Compound, Symmetry, System, Method, Strain perpendicular to the (0001) plane [%]
Fe5Si, P-62m, +1% biaxial strain in the (0001) plane, DFT-PBEsol, -0.683
ZrSnSe2Te2, "P-3m1, No. 164", +3% equibiaxial strain in (0001), r²SCAN+D3(BJ), -1.876
Ta2MoSe4Te2, P3m1, +4.5% biaxial strain in the (0001) plane, r²SCAN+rVV10, -1.830
Mg2SiO4, "P-3m1, No. 164", -2.4% equibiaxial strain in (0001), DFT-HSE06, 0.890
NiAs-type AlAs, "P63/mmc, No. 194", -2% equibiaxial strain in (0001), DFT-r2SCAN, 1.628
CoPd5, "P-6m2, No. 187", +0.8% equibiaxial strain in (0001), DFT-PBEsol, -0.687
BaNiF6, "R-3m, No. 166", +1.5% equibiaxial strain in (0001), DFT-HSE06, -0.777
TlGaSeTe, P-6m2, -4.5% biaxial strain in the (0001) plane, r²SCAN+D3(BJ), 6.831
Al6Se5S, "P3m1, No. 156", +3% equibiaxial strain in (0001), HSE06+D3, -1.811
TiO, "P-62m, No. 189", -1.5% equibiaxial strain in (0001), DFT-r2SCAN, 1.001
Ga6NP5, "P3m1, No. 156", +0.5% equibiaxial strain in (0001), DFT-r2SCAN, -0.229
Ti2ZrSe5Te, P3m1, +3% biaxial strain in the (0001) plane, r²SCAN+rVV10, -1.604
AgSnSb, "P3m1, No. 156", +1% equibiaxial strain in (0001), DFT-r2SCAN, -1.552
Nb3GeO6, "P6322, No. 182", +0.8% equibiaxial strain in (0001), DFT-r2SCAN, -0.276
LaF2I, "R-3m, No. 166", -1.5% equibiaxial strain in (0001), r²SCAN+D3(BJ), 0.758
hexagonal NiS, -, -2.25% equibiaxial strain in (0001), DFT-r2SCAN, 2.342
Ga2S2Te, "R-3m, No. 166", -1% equibiaxial strain in (0001), r²SCAN+D3(BJ), 0.627
Ta2Nb2VC5, "R3m, No. 160", +0.75% equibiaxial strain in (0001), DFT-r2SCAN, -0.556
GeIn4STe6, "P-3m1, No. 164", -3% equibiaxial strain in (0001), r²SCAN+rVV10, 2.822
InMgSb, "R3m, No. 160", -3.6% equibiaxial strain in (0001), DFT-r2SCAN, 4.146
FeCo4Ni2, R3m, -0.5% biaxial strain in the (0001) plane, DFT-PBEsol, 0.305
TiMoSe2Te2, "P3m1, No. 156", +1.6% equibiaxial strain in (0001), r²SCAN+rVV10, -0.847
TaHf7N4, "P3m1, No. 156", +0.8% equibiaxial strain in (0001), DFT-r2SCAN, -0.433
Li2MgNi3H9, "P-3m1, No. 164", +1.5% equibiaxial strain in (0001), DFT-r2SCAN, -1.153